DFT results

Compound	Symmetry	Case	Method	DOS near EF (about ±0.4 eV) [states/eV per atom]
L12 Cu3Au	-	-	HSEsol	0.230
AlAu2Y3	P4/mmm	neutral Al antisite on the Au site (Al_Au), 24 atoms per supercell	r2SCAN+SOC	0.527
GaAlFeTa6	P-6	-	PBEsol	0.645
Pd4Ca2PAs3	P-4m2	neutral B at an interstitial site (B_i), 40 atoms per supercell	r2SCAN+SOC	0.361
LaNiIn	P31m	Pd substituting for Ni (6-fold site), 1 in 9	HISS	0.540
Y2LaMg9	R-3m	substitutional Sr on the La site (Sr_La), sublattice concentration 1/4	mBEEF	0.787
Co3PtAl4	P4/mmm	Ir substituting for Co (site 3 of 3), 1 in 12	PBEsol	0.452
Ba2GeBi5	I4mm	neutral missing Bi atom (V_Bi) (5-fold site), 32 atoms per supercell	GAM	0.496